Simulation summary

| Formula | Case | Functional | Remark | Activation barrier (from the adsorbed state) [eV] | Reverse barrier [eV] | Overall barrier (largest rise from any state to a later one) [eV] |
|---|---|---|---|---|---|---|
| amorphous SiO2 surface with an F coverage of 4.1 nm⁻² | etch step (*O)2SiF2 + Cl(g) → (*O)SiClF2 + *O• (Cl• breaking the Si-O back bond, from the Si side), Si site with initial d(Si–F) = 1.56, 1.58 Å and d(Si–O) = 1.60, 1.61 Å, 1.45 nm² supercell | r2SCAN+rVV10 | this method missed its lab check on barriers; a lower path may exist; one patch of a glass that a learned potential made; one site of one small amorphous model; semilocal DFT tends to lower or remove radicals' barriers; the surface is metastable, as it has a lower form | 1.63 | 0.32 | 1.63 |